DFT results

## interstitial H in amorphous InGaZnO4, charge 0, with H bonded to Zn at 1.73 Å, and 2.42 Å from the nearest O
r²SCAN results
remark: a learned potential made the glass
Bader charge of H: -0.08 e